First-principles data

## TiNb2Br6 (P-1)
r2SCAN+D4 results
formation energy from the elements: -1.14 eV atom⁻¹

## Li3V2O5 (C2/m)
r2SCAN+U results
D_calc: 3.87 g/cm3
energy above the convex hull of competing phases: 25 meV per atom

## PdBe5 intermetallic (F-43m)
DFT-r2SCAN results
bulk modulus K: 152 GPa

## Cs2PdI5Br (I4mm)
DFT-HSE06 results
calculated minimum direct band gap: 0.52 eV